With r²SCAN, we obtain for K2SbAs3Te2 (P-1) a crystallographic density Dx of 4.15 g/cc, an energy above the lowest-energy combination of other phases of 28 meV/atom and a cohesive energy per atom of 2.70 eV atom⁻¹.

Calculations on U₂FeSi (No. 140) with r²SCAN yield a heat of formation of -0.21 eV atom⁻¹.

Calculations on CuMn₃Se₄ (No. 160) with r²SCAN yield a heat of formation of -0.73 eV atom⁻¹.

Calculations on Na₂ZnS₂ (No. 72) with PBEsol yield a calculated direct band gap of 2.39 eV.

Calculations on TmCu₄Au (No. 216) with r²SCAN yield a heat of formation of -0.37 eV atom⁻¹.

Calculations on SbTeI (No. 156) with r2SCAN+rVV10 yield a lowest optical phonon frequency at Γ of 65 cm^-1 and an ω_max(Γ) with LO–TO splitting of 184 cm^-1.

With HSE06, we obtain for Sr₂CuZn₂As₃ (No. 194) a calculated direct band gap of 0.62 eV, a crystallographic density Dx of 5.45 g/cc and an energy above the lowest-energy combination of other phases of -2 meV/atom.

With r2SCAN+U, we obtain for Cs₃CoFeO₅ (No. 40) a calculated band-gap energy of 1.63 eV.